DFT results

SnPtO4 [Cmmm] by SevenNet-l3i5 (machine-learned potential) → bulk modulus B 199 GPa